Crystal & Case & Method & Remark & Result \\
\hline
missing oxygen atom in amorphous In-Zn oxide with an In-to-Zn atomic ratio of 5:1 & Fermi level at the conduction band minimum, against ½O2 & HSE06 (relaxed in HSE06) & a learned potential made the glass; not checked against measurements; some of its traps are shallow in r2SCAN, and may ionise in a larger cell & standard deviation of the formation energy over sites, charge state 0 0.53 eV \\
fluorine incorporated in place of oxygen in an amorphous oxide of In, Ga and Zn in the atomic ratio 1:1:4 & Fermi level at the conduction band minimum, against ½F2 and ½O2 & DFT-HSE06 & a learned potential made the glass; not checked against measurements; some of its traps are shallow in r2SCAN, and may ionise in a larger cell & standard deviation of the formation energy over sites, charge state -1 0.44 eV \\
F on O's site in amorphous InGaZnO4 of low density (5.24 g/cm³) & Fermi level at the conduction band minimum, against ½F2 and ½O2 & HSE06 (relaxed in HSE06) & a learned potential made the glass; not checked against measurements & standard deviation of the formation energy over sites, charge state +1 0.27 eV \\
substitutional N on the O site in amorphous In-Ga-O (In:Ga = 3:1) & Fermi level at the conduction band minimum, against ½N2 and ½O2 & DFT-r2SCAN & a learned potential made the glass; not checked against measurements, and a related check on crystals missed & standard deviation of the formation energy over sites, charge state +1 0.37 eV; standard deviation of the formation energy over sites, charge state -1 0.32 eV \\
H_i defect in amorphous In-Zn oxide, cation ratio In:Zn = 1:3 & Fermi level at the conduction band minimum, against ½H2 & DFT-r2SCAN & a learned potential made the glass; not checked against measurements; some of its traps are shallow in r2SCAN, and may ionise in a larger cell & standard deviation of the formation energy over sites, charge state -1 0.35 eV; standard deviation of the formation energy over sites in charge state -1 (only hydride configurations counted for charge -1) 0.22 eV \\
oxygen vacancy in amorphous indium–gallium–zinc oxide (In:Ga:Zn atomic ratio 5:1:3) & Fermi level at the conduction band minimum, against ½O2 & DD-PBE0 & a learned potential made the glass; not checked against measurements; some of its traps are shallow in r2SCAN, and may ionise in a larger cell & standard deviation of the formation energy over sites, charge state 0 0.37 eV \\
interstitial H in amorphous In-Ga-Zn oxide (In:Ga:Zn = 1:3:6) & Fermi level at the conduction band minimum, against ½H2 & DFT-r2SCAN & a learned potential made the glass; not checked against measurements & standard deviation of the formation energy over sites, charge state +1 0.21 eV; standard deviation of the formation energy over sites in charge state -1 (only hydride configurations counted for charge -1) 0.32 eV \\
fluorine incorporated in place of oxygen in an amorphous oxide of In, Ga and Zn in the atomic ratio 2:1:2 & Fermi level at the conduction band minimum, against ½F2 and ½O2 & HISS & a learned potential made the glass; not checked against measurements; some sites trap no further electrons & standard deviation of the formation energy over sites, charge state +1 0.39 eV \\
V_O-2H complex in a-InZnO with In:Zn = 1:2 & Fermi level at the conduction band minimum, against ½O2 and ½H2 & DD-PBE0 & a learned potential made the glass; not checked against measurements & standard deviation of the formation energy over sites, charge state +2 0.29 eV; standard deviation of the formation energy over sites, charge state 0 0.57 eV \\
substitutional Cl on the O site in amorphous Ga-Zn-O (Ga:Zn = 1:5) & Fermi level at the conduction band minimum, against ½Cl2 and ½O2 & HISS & a learned potential made the glass; not checked against measurements & standard deviation of the formation energy over sites, charge state +1 0.74 eV \\
an O vacancy holding one H in amorphous In-Ga oxide (In:Ga = 1:2) & Fermi level at the conduction band minimum, against ½O2 and ½H2 & DD-PBE0 & a learned potential made the glass; not checked against measurements & standard deviation of the formation energy over sites, charge state +1 0.37 eV \\
chlorine interstitial defect in amorphous In-Ga-Zn oxide of metal composition In:Ga:Zn = 1:2:1 & Fermi level at the conduction band minimum, against ½Cl2 & HSE06 (relaxed in HSE06) & a learned potential made the glass; not checked against measurements & standard deviation of the formation energy over sites, charge state -1 0.60 eV \\
Cl_i defect in amorphous In-Zn oxide, cation ratio In:Zn = 1:5 & Fermi level at the conduction band minimum, against ½Cl2 & HSE06 (relaxed in HSE06) & a learned potential made the glass; not checked against measurements & standard deviation of the formation energy over sites, charge state -1 0.34 eV \\